We ran RPBE//r2SCAN+rVV10 on initially unpassivated aluminum (111) surface with sulfur adsorbed to an areal density of 10.9 atoms/nm² (0.83 nm² cell) (remark: a rebuilt layer, which a real surface needn't reach; r2SCAN+rVV10 missed its lab check on level shifts) and found that its work function is 4.39 eV and its change in work function from the unmodified surface is 0.37 eV. We ran PBE0-D3(BJ)//ωB97X-D3(BJ) on the gas-phase reaction Si(OCH3)3(CH2CH2CH3) + SiH3OH → Si(OCH3)2(OSiH3)(CH2CH2CH3) + CH3OH (second reactant: a molecular model of a lone silanol, in its smallest model; surface modeled: silica) (remark: not checked against measurements) and found that its reaction enthalpy at 298 K is -22.4 kJ/mol. We ran LAK ΔSCF on r2SCAN geometries on a W atom (bonded to 14 W at 2.69 to 3.27 Å; 3.2 Å into the electrode from the electrode's outer plane that the polarization points towards) in a stack of orthorhombic Hf0.5Zr0.5O2 film between (001)-oriented tungsten electrodes, with 6.0 extra oxygen atoms per square nanometer (remark: atoms' shifts narrowly missed their lab check; one small model of the interface; the stack has a lower, rebuilt form) and found that its core-level W 4f7/2 binding energy (from the Fermi level, calibrated to one measured line) is 31.04 eV and its core-level W 4f binding-energy shift (relative to the mean line inside the electrode) is 0.01 eV. We ran r2SCAN with HSE06 band edges on a Cu_Ge center in GeSi3 (P-4m2, tetragonal) (an ordered alloy, in the growth that favours it most, with chemical potentials relative to the elements of -0.1 eV for Cu and 0 eV for Ge) (remark: the defect may not keep this charge in a larger cell; not checked against measurements) and found that its formation energy with Fermi level at valence band top (charge +1) is 2.77 eV and its formation energy with Fermi level at valence band top (charge -3) is 5.27 eV. When gaseous ZnCl(NMe3) (name: chloro(trimethylamine)zinc) is calculated with ωB97M-V//ωB97X-D3(BJ) (remark: not checked against measurements), the adiabatic electron affinity (the anion is in loosely held pieces) is 1.61 eV. When single Fe atom on freestanding monolayer 1H-MoS2 with one Mo and three adjacent S atoms removed from the upper face (where it lands from above, in a periodic sheet of 77 atoms) is calculated with HSE06+rVV10 on r2SCAN+rVV10 geometries, the highest filled level relative to the vacuum (on the atom's side) is -6.24 eV and the lowest empty level relative to the vacuum (on the atom's side) is -5.43 eV. We ran ωB97M-V/SMD//B3LYP-D4 with no outer waters on the aqueous equilibrium [Si(C2O4)(OH)3]⁻ + C2H2O4 ⇌ [Si(C2O4)2(OH)(H2O)]⁻ + H2O (ligand, in any protonation state: oxalate) (remark: not checked against measurements, and ωB97M-V/SMD's mean absolute error on binding constants is 8.1 log units) and found that its log10 of the equilibrium constant at 25 °C is 3.7 and its standard Gibbs energy of reaction at 25 °C is -21.0 kJ/mol. When N on O's site next to a vacancy of O in monoclinic ZrO2 (P21/c) (charge 0, spin 1/2, on the O site with 4 Zr at a mean 2.21 Å and the O site with 3 Zr at a mean 2.09 Å, about C1 symmetry, nucleus: O with 4 Zr at 2.17 to 2.29 Å, 6.12 Å from the atom with the most spin) is calculated with r2SCAN on HSE06 geometries, the quadrupole coupling eQVzz/h of ¹⁷O is -0.87 MHz and the net spin on the atom (in its Voronoi cell) is 0.008 electrons. When SiBrCl3 surface species on a Mo5Si3(110) slab with silicon termination is calculated with optB88-vdW//rev-vdW-DF2 (remark: the same calculation in rev-vdW-DF2 missed its lab check), the adsorption energy (negative if bound) is -0.55 eV and the formation energy (against HCl(g), SiH4(g), HBr(g) and H2(g)) is -3.76 eV. When a Ru_i center in monoclinic HfO2 (P21/c, monoclinic) (charge -1, spin 1/2, about C1 symmetry, nucleus: Hf with 7 O at 2.06 to 2.32 Å and 1 Ru at 2.68 Å, 2.68 Å from the atom with the most spin) is calculated with PBEsol on HSE06 geometries (remark: this charge is never the stable one), the net spin on the atom (in its Voronoi cell) is 0.016 electrons. We ran ωB97M-V//ωB97X-D3(BJ) on the gas-phase dissociation Hf(SH)4⁺ → Hf(SH)3 + SH⁺ (remark: not checked against measurements) and found that its dissociation energy at 0 K is 5.29 eV. We ran rev-vdW-DF2 on the reaction MoHCl4* → MoCl4* + H* on Mo(110) (remark: the saddle is mainly another motion than the bond's breaking) and found that its Mo-H distance in the transition state (breaking bond) is 1.76 Å, its magnitude of the transition state's imaginary frequency (rigid slab) is 196 cm-1, its net Bader charge on the adsorbate in the transition state is -1.55 e and its zero-point correction to the forward barrier is 0.00 eV.